compound & space group & system & theory & remark & result \\
\hline
YSc5P6 & C2/m & - & r2SCAN & - & volume per atom 19.6 Å³/atom \\
hexagonal NiPdSi & P$\bar{6}$2m, #189 & - & HSE06 & - & density of electronic states g(E) within roughly 0.4 eV on either side of the Fermi level 0.184 states/eV per atom; Hill-averaged shear modulus G$_H$ 45.67 GPa; elastic stiffness coefficient c$_{11}$ 262.6 GPa; elastic stiffness coefficient c$_{12}$ 212.9 GPa; elastic stiffness coefficient c$_{13}$ 174.6 GPa; elastic stiffness coefficient c$_{33}$ 184.1 GPa \\
monoclinic Bi$_4$Te$_4$SeS & P2/m, #10 & - & LDA (VWN) & doubtful: the gap is so narrow that the bands may be inverted & directional harmonic mean hole mass ⟨1/m$_h$*⟩⁻¹ 0.135 m_e \\
tetragonal EuCoRuSi$_2$ & I$\bar{4}$m2, #119 & - & optB86b-vdW+U & doubtful: it includes the strain energy of another functional's geometry & formation energy referenced to the I4/mmm phases of EuRu$_2$Si$_2$ and EuCo$_2$Si$_2$ 1.808 meV/atom \\
La3Ni4Si2 & C2/m & - & SevenNet-0 (machine-learned potential) & - & Hill-averaged shear modulus G$_H$ 17.03 GPa; Young's modulus (Voigt–Reuss–Hill average) 46.99 GPa; ν$_{VRH}$ 0.379; v$_L$ (polycrystal) 3.634 km s⁻¹; polycrystalline transverse sound velocity 1.603 km s⁻¹; elastic Debye temperature θ$_D$ 199.5 K \\
CuAg4Au3Al & Cm & - & PET-OMat-S (machine-learned potential) & - & volume per atom 16.9 Å³/atom \\
IrRhCoCu & P3m1 & (11-20) surface, 6.6 Å film & r2SCAN & doubtful & surface energy 2.43 J m⁻² \\
tetragonal Co$_2$Ag$_5$Al & P4mm, #99 & - & PBEsol & - & magnetization M 0.22 μ_B/atom \\
monoclinic SnIr$_2$O$_6$ & C2/m, #12 & - & rev-vdW-DF2 & - & heat of formation -0.98 eV/atom \\
rhombohedral ScPO$_3$ & R3m, #160 & - & HSE06 & - & unit-cell edge length a 5.636 angstrom; lattice constant c 7.786 angstrom; ρ 2.882 g/cm³; ⟨d$_{NN}$⟩ 1.713 angstrom; average bond length from P to its 3 closest atoms 1.635 angstrom \\
hexagonal La$_2$CuZnSi$_2$ & P$\bar{6}$m2, #187 & (11$\bar{2}$0) surface, 4.2 Å thick layer & AM05 & - & E$_{vac}$ − E$_F$ 2.70 eV \\
monoclinic Fe$_5$Co$_3$B$_8$ & Pm, #6 & neutral V$_{B}$ defect (site 6 of 8), 32-atom supercell & r2SCAN+rVV10 & - & density of electronic states g(E) within roughly 0.4 eV on either side of the Fermi level 0.546 states/eV per atom; spin polarisation in the vicinity of the Fermi level -33.30 %; total spin magnetic moment of the cell 17.52 μB; largest single-site spin moment (m$_{max}$) 2.183 μB \\
Ir2CoZn & P4mm & - & PBEsol & - & volume per atom 12.9 Å³/atom \\
orthorhombic ordered Hg$_{0.5}$Zn$_{0.5}$Se & Pna2$_1$, #33 & (1 0 0) surface, 14.3 Å thick layer & PBEsol+D3(BJ) & - & electron affinity 4.83 eV \\
cubic PdIn & Pm$\bar{3}$m, #221 & Zn$_{Pd}$ defect, 1/16 substitution & PBEsol & - & density of electronic states g(E) within roughly 0.4 eV on either side of the Fermi level 0.335 states/eV per atom \\
BaSr3Zn2 & P4mm & (110) surface, 5.5 Å film & PBEsol & - & E$_{vac}$ − E$_F$ 2.62 eV \\